{"compound": "FeUBr6", "space_group": "C2/m, no. 12", "method": "r2SCAN+U+rVV10", "electron effective mass m* [m0]": 11.00}
{"compound": "Nd2MgFeO6", "space_group": "P21/c, no. 14", "method": "r2SCAN+U", "electron effective mass m* [m0]": 10.00}
{"compound": "orthorhombic La2TiO5", "method": "DFT (r2SCAN)", "electron effective mass m* [m0]": 2.80}
{"compound": "K3Sc2RhO6", "space_group": "C2/m, no. 12", "method": "DFT (r2SCAN)", "electron effective mass m* [m0]": 5.00}
{"compound": "Na2Pt(SeO3)2", "space_group": "C2/m", "method": "DFT (r2SCAN)", "electron effective mass m* [m0]": 1.40}
{"compound": "Mg2SeS", "space_group": "P3m1, no. 156", "method": "DFT (r2SCAN)", "electron effective mass m* [m0]": 0.26}
{"compound": "RaPbZrTiO6", "space_group": "P4mm", "method": "DFT (r2SCAN)", "electron effective mass m* [m0]": 0.91}
{"compound": "C5H4ClNO", "space_group": "Fdd2, no. 43", "method": "r2SCAN+rVV10", "electron effective mass m* [m0]": 2.80}
{"compound": "C8H15N3O2S", "space_group": "P-1", "method": "r2SCAN+rVV10", "electron effective mass m* [m0]": 4.20}
{"compound": "MnIn2SeS3", "space_group": "P1, no. 1", "method": "r2SCAN+rVV10", "electron effective mass m* [m0]": 0.29}
{"compound": "Hg3MoTe2F6", "space_group": "C2/m", "method": "r2SCAN+U+rVV10", "electron effective mass m* [m0]": 0.92}
{"compound": "cubic perovskite RbGeI3", "method": "r2SCAN+rVV10", "electron effective mass m* [m0]": 0.17}
{"compound": "MgGaAlTe3Se", "space_group": "P1, no. 1", "method": "r2SCAN+rVV10", "electron effective mass m* [m0]": 0.41}
{"compound": "NaTl(BF4)2", "space_group": "P-3, no. 147", "method": "DFT (r2SCAN)", "electron effective mass m* [m0]": 0.93}
{"compound": "Rb2O2", "space_group": "Immm, no. 71", "method": "DFT (r2SCAN)", "electron effective mass m* [m0]": 0.71}
{"compound": "BiMg2CrO6", "space_group": "Cmcm, no. 63", "method": "r2SCAN+U", "electron effective mass m* [m0]": 2.50}